| Formula | Space group | System | Functional | Remark | Result |
|---|---|---|---|---|---|
| Al7 B1 N8 | Cm | Li on the B site (LiB), ordered alloy | r²SCAN with HSE06 band edges | a further charge may be stable | q_max (stable charge states) 4 e; lowest stable defect charge state -2 e |
| Al3 N4 Y1 | Cm | Re on the Y site (ReY), ordered alloy | hybrid DFT (HSE06) | a charge may not be stable; the carriers may be the host's own | q_max (stable charge states) 4 e |
| trigonal lithium niobate | - | Sr on the Li site (SrLi) | DD-RSH-CAM | a further charge may be stable; this method missed its lab check | q_max (stable charge states) 1 e; lowest stable defect charge state 0.00 e |
| ordered InAs0.25P0.75 | P-43m | interstitial Au atom (Au_i), ordered alloy | hybrid DFT (HSE06) | a lower state may be missing; this method missed its lab check | q_max (stable charge states) 1 e; lowest stable defect charge state 0.00 e |
| Bi1 Sb1 Te3 | P2/m | Cd on the Sb site (CdSb), ordered alloy | hybrid DFT (HSE06) | this method missed its lab check | q_max (stable charge states) 0.00 e; lowest stable defect charge state -1 e |
| Si2CN4 (silicon carbodiimide nitride) | Aea2 | W on the Si site (WSi) | DD-RSH-CAM | - | q_max (stable charge states) 2 e |
| ordered Mg0.125Zn0.875Se | F-43m | Ca on the Mg site (CaMg), ordered alloy | DD-RSH-CAM | a charge may not be stable; a further charge may be stable | q_max (stable charge states) 2 e; lowest stable defect charge state 0.00 e |
| zinc-blende GaSb | F-43m | Pt on Ga's site | DD-RSH-CAM | a further charge may be stable | q_max (stable charge states) 0.00 e |
| ordered Mg0.5Zn0.5O | Pmc21 | Al on the Zn site (AlZn), ordered alloy | DD-RSH-CAM | a further charge may be stable; this method missed its lab check | q_max (stable charge states) 1 e; lowest stable defect charge state 0.00 e |
| ordered AlSb0.125As0.875 | F-43m | S on the As site (SAs), ordered alloy, 24g site, 4 Al neighbours at a mean 2.47 Å | DD-RSH-CAM | this method missed its lab check | q_max (stable charge states) 1 e; lowest stable defect charge state 0.00 e |
| wurtzite cadmium sulfide | - | Se on the S site (SeS) | DD-RSH-CAM | a charge may not be stable; a further charge may be stable | q_max (stable charge states) 2 e; lowest stable defect charge state 0.00 e |
| tetragonal BaTiO3 | P4mm | Au on Ti's site | r²SCAN with HSE06 band edges | the perfect host is probably unstable at 0 K; a further charge may be stable | q_max (stable charge states) 1 e; lowest stable defect charge state -3 e |
| Mg3CdTe4 | P-43m | Gd on Cd's site, an ordered alloy | hybrid DFT (HSE06) | a further charge may be stable; this method missed its lab check | q_max (stable charge states) 1 e; lowest stable defect charge state 0.00 e |
| B-tantalum pentoxide | - | La on the Ta site (LaTa) | r²SCAN with HSE06 band edges | a further charge may be stable | q_max (stable charge states) 2 e |
| bixbyite dysprosia | - | ruthenium atom occupying a dysprosium lattice site, 8a site, CN = 6 (O), d_avg = 2.28 Å | DD-RSH-CAM | the carriers may be the host's own; a charge may not be stable | q_max (stable charge states) 4 e |
| CH3 at an selenium site in freestanding monolayer 2H-MoSe2 | - | - | hybrid DFT (HSE06) | - | upper end of the range of stable charges 1 e; lowest thermodynamically stable charge state -1 e |